Simulation summary

| Compound | Space group | Case | Method | Remark | Result |
|---|---|---|---|---|---|
| the transition state of the gas-phase protolysis Ga(CH3)I2 + HI → GaI3 + CH4 | - | singlet path | ωB97X-D3(BJ) | - | forming H–C bond length 1.58 angstrom; Mayer bond order (MBO) of the H–C bond being formed 0.24 |
| Cd(OH)(H2O)2-SH + H2O2 reaction in water (Cd–S bond oxidation, cluster model of CdS) | - | 3 further explicit waters, etchant at 1 mol/L, an alternative to the lowest path found, multistep oxidation | r²SCAN-D4/SMD//B3LYP-D4 | this method missed its lab check; a structure keeps a stray imaginary mode; the metal has fewer neighbors than in many solids, so may react far more easily than its film; the metal may hold too few waters; ωB97M-V's barriers on metals are below measured ones | effective activation Gibbs energy at 25 °C (maximum rise above the lowest preceding minimum, reactants included) 66.0 kJ/mol |
| the gas-phase protolysis WBr5 + PH3 → W(PH2)Br4 + HBr | - | - | transition-state theory with Eckart tunneling on PBE0-D3(BJ)//ωB97X-D3(BJ) | the same calculation in ωB97M-V missed its lab check on rates; strong spin-orbit coupling is left out | base-10 logarithm of the limiting high-pressure rate constant k_∞ in cm³ molecule⁻¹ s⁻¹ at 100 °C -21.3; base-10 logarithm of the limiting high-pressure rate constant k_∞ in cm³ molecule⁻¹ s⁻¹ at 200 °C -19.8; base-10 logarithm of the limiting high-pressure rate constant k_∞ in cm³ molecule⁻¹ s⁻¹ at 300 °C -18.7; base-10 logarithm of the limiting high-pressure rate constant k_∞ in cm³ molecule⁻¹ s⁻¹ at 400 °C -18.0 |
| an O vacancy with added 2 H near the interface of amorphous HfO2 on amorphous InGaZnO4 | - | 2.0 Å into the amorphous InGaZnO4 from interface 2 | r2SCAN | one site in one model; a nearby site is lower; a lower state of another sort isn't counted; a lower structure may be missing; the passivant doesn't stay bonded at the defect; not checked against measurements | reaction energy for defect passivation using H2 molecules as source or sink of atoms, Fermi level at the middle of the amorphous InGaZnO4 band gap (exothermic negative) -2.65 eV |
| β-Si3N4(0001) with 6.0 × 10^14 cm⁻² NH2 and 6.0 × 10^14 cm⁻² NH | - | etch step (*N)2(*NH)Si(NH2) + HF(g) → (*N)(*NH)SiF(NH2) + *NH (HF breaking the Si-N back bond (to *N)), 1.50 nm² cell | r²SCAN+rVV10 | - | r(Si–F) for the newly formed bond, product 1.61 angstrom; r(N–H) for the newly formed bond, product 1.02 angstrom |
| iridium silicide IrSi | Pnma, #62 | vacancy-assisted vanadium migration, on Ir's site, paired with a vacancy of Ir, axes b < a < c | optB86b-vdW on r²SCAN geometries | the same calculation in r2SCAN missed its lab check; an upper bound | activation energy for diffusion with a frozen-in vacancy concentration 2.76 eV |
| cobalt silicide CoSi2 | Fm-3m, #225 | nearest-neighbor V_Co–Ta_i pair, in a hole beside the vacant site | RPBE + defect scattering theory | not checked against measurements; probably only metastable against splitting into two defects | residual resistivity per atomic percent in the dilute limit 18.8 μΩ cm per at.% |
| low-density non-crystalline InGaZnO4 (mass density 5.53 g/cm³) | - | Ga atom (bonded to 4 O; 3.92 Å from the defect) at two interstitial H from a split H2 (charge 0; as one H on metal and a hydroxyl; the metals nearest to either H are Zn at 1.7 Å, Zn at 1.7 Å, Zn at 2.3 Å, Ga at 2.4 Å and Ga at 2.6 Å) | r2SCAN | not checked against measurements; a learned potential made the glass; with the core hole its sign may differ | initial-state Ga 1s binding energy relative to the average for gallium in the defect-free film -0.09 eV; initial-state chemical shift of the Ga 1s XPS binding energy from the same atom's defect-free value 0.25 eV |
| zinc-blende ZnS | - | C_i center | r2SCAN | the spin is unsure; a lower state may be missing | C local moment for q = +1 (PAW sphere) 0.20 Bohr magnetons; C local moment for q = -1 (PAW sphere) 0.19 Bohr magnetons |
| single Sc atom on freestanding 1T-HfSe2 monolayer with two Se vacancies at nearest sites on opposite faces | - | - | HSE06+rVV10 on r²SCAN+rVV10 geometries | the same calculation in r2SCAN+rVV10 missed its lab check; may not be converged; the empty opening is metastable | ΔE_TS for atom permeation, referenced to the gas-phase atom -2.53 eV; transition-state energy for passing through the sheet, relative to an adatom on the pristine sheet 1.03 eV |
| amorphous ternary oxide containing indium and gallium in a mole ratio of 3 to 1 | - | In atom (neighbours O at 2.01, 2.18, 2.19, 2.31 and 2.34 Å; H at 1.86 Å; nearest metal In at 3.12 Å; 1.86 Å from the defect) at an O vacancy holding one H (charge +1; as H on metal; the missing O was bonded to 3 In and 1 Ga; nearest metals In at 2.0 Å, In at 2.1 Å, Ga at 2.1 Å, In at 2.7 Å and Ga at 3.7 Å) | r2SCAN | such values missed their lab check, which had only other elements; a learned potential made the glass | nuclear quadrupole interaction constant C_Q(¹¹⁵In) -279 MHz; quadrupolar asymmetry 0.66 |
| SiH2Cl2 adsorbed on fluorinated rutile GeO2(110), with 5.6 terminal F and 5.6 bridging F per nm² | - | coverage 0.93 per nm², intact | r²SCAN+rVV10 | at best metastable, as a reacted form is lower in r2SCAN+rVV10 | surface deformation energy 0.00 eV; E_def(adsorbate) 0.00 eV; interaction energy between the distorted adsorbate and distorted surface -0.36 eV; dispersion component of the adsorption energy from the nonlocal correlation functional -0.25 eV; ΔZPE of adsorption 0.02 eV; top harmonic vibrational wavenumber of the adsorbate 2289 1/cm |
| amorphous SiO2/monolayer MoS2 stack | - | Mo atom (bonded to 1 F at 2.19 Å and 5 S at 2.37 to 2.38 Å; bonded to the added F; 3.0 Å into the monolayer MoS2 from the other interface) at an S vacancy with added 2 F (charge +2; 1.2 Å into the monolayer MoS2 from the interface) in a stack | HSE06 on HSE06+D3(BJ) geometries | one small model of the interface | ground-state IAO charge of Mo 0.56 e |
| gaseous GeCl3(NCO) | - | name: trichloro(isocyanato)germane | binary-encounter-Bethe (BEB) theory on Hartree-Fock orbitals with an ωB97M-V threshold | this method missed its lab check | total electron ionization (EI) cross-section maximum 14.7 Å² |
| amorphous oxide with a metal composition of In:Ga:Zn = 5:1:3 | - | O atom (neighbours Zn at 2.11 Å (which has 5 O), In at 2.11 Å (5 O), Zn at 2.12 Å (5 O), In at 2.21 Å (6 O)), defect-free, quenched sample 5, 1 eV broadening, energy scale calibrated to ZnO's measured peak | LAK with a full core hole on r²SCAN geometries | such values missed their lab check; a learned potential made the glass | O K-edge onset energy (σ = 0.25 Mb) 531.15 eV; centre of gravity of the oxygen K-edge X-ray absorption spectrum over 528–548 eV 538.21 eV; 1st peak energy in O K-XANES (of 3 peaks) 534.1 eV; O K-edge absorption peak energy (2nd of 3 peaks) 537.7 eV; O K-edge XAS peak energy E_peak (3rd of 3) 546.8 eV |
| hydroxylated anatase TiO2(001) with 4.7 μ1-OH per nm² | - | etch step *Ti + *OH + HF(g) → *Ti-F + H2O(g) (HF turning OH into H2O), 1.28 nm² cell | rev-vdW-DF2//r²SCAN+rVV10 | not checked against measurements | binding energy of the reactant on the surface before reaction (negative if bound) -0.70 eV; ΔE (separated reactants → separated products, best site) -0.43 eV; energy of the adsorbed product state with respect to the separated reactants -0.30 eV |
| La segregated at the Σ5 (210)[001] symmetric tilt grain boundary in bcc Mo | - | substituting on the most open Mo site, one solute atom per 0.89 nm² | r2SCAN | this method missed its lab check | energy of the segregated solute minus that of the solute on a substitutional site in bulk Mo -2.04 eV |
| wurtzite AlN | - | nearest-neighbor Sc_Al–S_N pair, charge 0, spin 1/2, about Cs symmetry, nucleus: Sc with 4 N at 2.05 to 2.46 Å and 1 S at 2.39 Å, part of the defect and with the most spin | r²SCAN on HSE06 geometries | - | atomic spin population (Voronoi partitioning) 0.510 electrons |
| zinc-blende CdS | F-43m, #216 | Fe_i center | HSE06 | a lower state may be missing; a further charge may be stable; this method missed its lab check | highest stable charge state 2 e; minimum stable charge q_min 0.00 e |
| 4H-SiC | P6_3mc, #186 | nearest-neighbor O_i–Si_C pair, 4H polytype, charge 0, on the C site with 4 Si at 1.89 Å | r2SCAN | such values missed their lab check; the frozen core may make Si's shifts 10 to 20% too large | initial-state Si 2p core-level binding energy shift relative to the pristine crystal for an atom 0.8 Å from the defect center -2.12 eV; initial-state Si 2p core-level binding energy shift relative to the pristine crystal for an atom 2.1 Å from the defect center -0.63 eV; initial-state Si 2p core-level binding energy shift relative to the pristine crystal for an atom 2.2 Å from the defect center -0.06 eV; initial-state Si 2p core-level binding energy shift relative to the pristine crystal for an atom 2.4 Å from the defect center -0.69 eV; initial-state Si 2p core-level binding energy shift relative to the pristine crystal for an atom 2.6 Å from the defect center -0.49 eV; initial-state Si 2p core-level binding energy shift relative to the pristine crystal for an atom 2.7 Å from the defect center 0.33 eV |
| aluminum antimonide AlSb | F-43m, #216 | in shear on (111) along [-1-12], other stresses relaxed | r2SCAN | - | shortest Al–Sb bond length at peak stress among bonds present in the unstrained crystal 2.61 angstrom; length of the longest original Al–Sb bond at the stress maximum 2.80 angstrom |
| zircon-type HfSiO4 | - | nearest-neighbor V_O–La_Hf pair, charge +1 | r2SCAN | - | O Bader charge averaged over 4 atoms located 3.3 Å from the center of the defect -1.48 e; Bader charge on a single Si atom at 3.4 Å from the defect centre 3.16 e; Bader charge on a single O atom at 3.5 Å from the defect centre -1.52 e; Bader charge on a single O atom at 4.9 Å from the defect centre -1.46 e; Bader charge on a single O atom at 5.1 Å from the defect centre -1.61 e; Bader charge on a single Si atom at 6.2 Å from the defect centre 3.19 e |
| interstitial H in the HfO2/Si(001) interface region | - | 0.6 Å into the amorphous HfO2 from interface 2, the lower (001) face of Si against HfO2, bonded to 1 O at charge +1, bonded to 1 Si at charge -1 | r2SCAN | one site in one model; the same calculation in HSE06 missed its lab check | (+1/-1) charge transition level above the Si VBM 0.51 eV |
| gas-phase oxidative addition Ru(PhEt) + CH4 → RuH(PhEt)(CH3) | - | PhEt: ethylbenzene | ωB97M-V on a saddle from the learned potential OrbMol-v2 | not checked against measurements; DFT didn't confirm this saddle | electronic energy of the transition structure in step 1 of the 2-step singlet mechanism referenced to the isolated reactants 92.2 kJ/mol; electronic energy of the transition structure in step 2 of the 2-step singlet mechanism referenced to the isolated reactants 25.5 kJ/mol |